Calculated properties

We ran r2SCAN+rVV10 on one lead atom on an unsupported 1H-MoS₂ monolayer with two neighbouring sulfur vacancies on the upper side (at the saddle point for penetration through the sheet) and found that its out-of-plane position relative to the sheet center plane is -1.31 Å, its Bader effective charge of Pb, positive for electron loss is 0.70 e, its Hirshfeld moment on Pb is 0.00 μB, its total magnetic moment is 0 μB, its distance of closest approach between Pb and S atoms is 2.39 Å and its distance of closest approach between Pb and Mo atoms is 2.61 Å.

We ran DD-RSH-CAM on a La-for-Li substitution (La_{Li}) in ferroelectric LiTaO₃ (space group R3c) and found that its minimum La–O interatomic distance in charge state +2 is 2.26 Å, its off-center displacement of La (charge state +2) is 0.50 Å, its minimum La–O interatomic distance in charge state +1 is 2.26 Å and its off-center displacement of La (charge state +1) is 0.45 Å.

When the reaction TaF₃Cl₂(g) + e⁻ → TaF₃Cl(g) + Cl⁻(g) is calculated with B2GP-PLYP-D3(BJ)//ωB97X-D3(BJ) (remark: not checked against measurements), the E_th (thermochemical, 0 K) is 0.71 eV.

We ran optB88-vdW//rev-vdW-DF2 on loss of one H atom from adsorbed HCN to the surface, forming CN* and H*, on Si-terminated TaSi₂(10-12) (remark: the same calculation in rev-vdW-DF2 missed its lab check; the surface itself rearranges) and found that its activation barrier relative to the adsorbed reactant is 1.10 eV and its E_TS − E(gas-phase reactant) is -0.93 eV.

We ran optB88-vdW//rev-vdW-DF2 on CHC adsorbed on Ni(111) (remark: the same calculation in rev-vdW-DF2 missed its lab check) and found that its formation energy ΔE_f with respect to gaseous CH₄ and H₂ is 2.61 eV.

We ran GGA-PBEsol on a single Cu adatom on Ru(0001) with Bi in a quarter of its top layer (remark: the clean slab's structure differs between functionals; the added element's arrangement is assumed) and found that its minimum adatom–Ru distance in the ground-state adsorption geometry is 2.52 Å, its height h at the preferred adsorption site, above the top atom of the clean surface is 0.97 Å, its Bader charge at the preferred adsorption site is -0.02 e and its absolute Hirshfeld spin moment of the adatom at its most stable site is 0.00 μB.

We ran RPBE//rev-vdW-DF2 on *Al(CH₃CH(CH₂)CH₃)3Cl + *Ta(CH₃)₃Cl → *Al(CH₃CH(CH₂)CH₃)2Cl + *Ta(CH₃CH(CH₂)CH₃)(CH₃)₃Cl over Al₃Ta(110) (Al-terminated) and found that its activation energy relative to the separately adsorbed reactants is 2.93 eV.

When the gas-phase formation of Ti(C₂H₅)I₃ and Al(C₂H₅)₂I from TiI₄ and Al(C₂H₅)₃ via ligand exchange is calculated with transition-state theory with Eckart tunneling on PBE0-D3(BJ)//ωB97X-D3(BJ) (remark: not checked against measurements; overstated, as the saddle lies below the reactants), the log10 k_HPL at 100 °C (k in cm³/molecule/s) is -14.5, the log10 k_HPL at 200 °C (k in cm³/molecule/s) is -14.7, the log10 k_HPL at 300 °C (k in cm³/molecule/s) is -14.9 and the log10 k_HPL at 400 °C (k in cm³/molecule/s) is -14.9.